Simulation summary

PET-OMAD-S (machine-learned potential) run on rhombohedral Zn₇S₂Se₃Te₂ [#160] finished: minimum optical phonon frequency ω_min at the Γ point (imaginary modes negative) = 26.40 cm-1
DFT-r2SCAN run on rhombohedral PtCuF₆ [#148], ε_[0001] = -1%, uniaxial finished: near-Fermi-level density of states (DOS, window half-width ≈ 0.2 eV) = 0.648 states/eV per atom, spin polarization P close to the Fermi level = -100 %, maximum site-projected spin moment = 0.794 Bohr magnetons, strain energy per atom = 0.218 meV per atom, uniaxial stress (+ tensile, − compressive) = -0.546 GPa